Q: What does r²SCAN give for RuPtGeSi (P21) (on the lattice of FePtGeSi)?
A: The calculated band gap is 0.00 eV.

Q: What does PET-OMAD-S+D3(BJ) (machine-learned potential) give for delta-RbPbI3?
A: The energy of formation is -1.30 eV/atom.

Q: What does r²SCAN give for SrMgSe2 (P4/mmm, #123)?
A: The energy of formation is -1.74 eV/atom.

Task: estimate the GLLB-SC result for a sheet of GeBi2Te4 (+0.8% uniaxial strain in its plane, at right angles to a shortest lattice vector).
Answer: calculated smallest direct gap 1.852 eV

Task: estimate the vdW-DF2 result for AuHgSn8 (C222, #21) (remark: doubtful).
Answer: density of states within about 0.2 eV of the Fermi level 0.506 states/eV per atom

Task: estimate the revPBE result for LaCuZr2O6 (P4/mmm, #123) (remark: doubtful: it includes the strain energy of another functional's geometry).
Answer: energy of formation -2.63 eV/atom

Experimentally, MgGa2O4 (spinel, Fd-3m) has a bulk modulus of 192 GPa (derived from measured elastic constants).
Task: estimate the MACE-MPA-0 (machine-learned potential) result for MgGa2O4 (R3m).
Answer: bulk modulus 159 GPa

In the lab, FePO4 (Pnma) shows a formation enthalpy of -299.6 kcal/mol (heterosite).
Task: estimate the r²SCAN result for heterosite FePO4 (remark: not the ground state).
Answer: energy of formation -2.13 eV/atom